DFT (r2SCAN) run on HfN2Zn (I-42d), +2.4% equibiaxial strain in (001) (remark: without LO-TO splitting) finished: ω_max(Γ) = 740 cm^-1
PET-MAD-S 1.6 (machine-learned potential) run on Li4PbRh4Si3 (I4mm) finished: elastic stiffness c44 = 16.07 GPa, ν_VRH = 0.268
DFT-PBEsol run on AgIn3Ni (P3m1) finished: cell volume per atom = 19 Å^3/atom
hybrid DFT (HSE06) run on Mg4ZnS2Se3 (Imm2) finished: calculated lowest direct band-gap energy E_dir = 3.606 eV
DFT-PBEsol run on AuGa3Sc2 (P3m1) finished: K0 = 98 GPa
hybrid DFT (HSE06) run on O6Pb2TiZr (Cm), (010) in-plane biaxial strain of -4.5%, no out-of-plane cell relaxation (remark: without LO-TO splitting) finished: ω_max(Γ) = 860 cm^-1
DFT-PBEsol run on Cd2MnTe3 (P6_3mc) (remark: not the ground state) finished: elastic-constant Debye temperature TD = 157.7 K
DFT (r2SCAN) run on BaFGaSi (P4/nmm) finished: cell volume per atom = 22 Å^3/atom
mBEEF run on Mg3Pd4Ta (P4/mmm) finished: cell volume per atom = 15 Å^3/atom
hybrid DFT (HSE06) run on Mg3BeSTe3 (R3m) finished: elastic-constant Debye temperature TD = 251.8 K
DFT-PBEsol run on N2W (P-6m2), +1.2% equibiaxial strain in (10-10) finished: lowest optical phonon frequency at Γ (imaginary shown as negative) = 543.0 cm^-1, direction-averaged optical dielectric constant = 13.99, long-wavelength index of refraction (isotropic average) = 3.740
hybrid DFT (HSE06) run on Ge2C (I-4m2) finished: cell volume per atom = 15 Å^3/atom
N12-SX run on CdPb4Se5 (I4/m) finished: calculated Eg = 1.2 eV
PET-OMat-S+D3(BJ) (machine-learned potential) run on AgAlCdTe3 (Cm) finished: lowest optical phonon frequency at Γ (imaginary shown as negative) = 23.08 cm^-1
hybrid DFT (HSE06) run on CdPSb (C2), [100] axis strained uniaxially by +1.5% finished: cell parameter a = 4.843 Å, b lattice parameter = 11.52 Å, lattice parameter c = 6.256 Å, theoretical density = 5.422 g/cm3, average nearest-neighbor distance ⟨dNN⟩ = 2.469 Å, shortest Cd–neighbor distance in the first coordination shell = 2.666 Å
DFT (r2SCAN) run on CaClO2Sb (P2_1/m), -1% equibiaxial strain in (001) finished: total (electronic + ionic) dielectric constant = 12